First-principles data

We ran r²SCAN+rVV10 on parallel-stacked bilayer HfSe2 in the AbC BcA configuration (site letters run upward through the stack, cations lowercase and anions uppercase) (remark: not checked against measurements) and found that its ΔE_stack vs. AbC AbC is 23.75 meV per unit cell. When a parallel bilayer of PtS2 midway between AbC AbC and AbC BcA stacking (sites lettered from the bottom, anions in capitals) is calculated with rev-vdW-DF2 (remark: not checked against measurements; sensitive to the choice of valence shells), the ΔE_stack vs. AbC AbC is 53.67 meV per unit cell and the interlayer separation measured between the facing planes of atoms is 2.984 angstrom. When a parallel bilayer of PtSe2 on HfSe2 in AbC CaB stacking (sites lettered from the bottom, anions in capitals, strained to a common lattice) is calculated with HSE06-D3(BJ) on r²SCAN+rVV10 geometries (remark: not checked against measurements; sensitive to the layer spacing, which this method didn't relax), the ΔE_stack vs. AbC AbC is 166.47 meV per unit cell.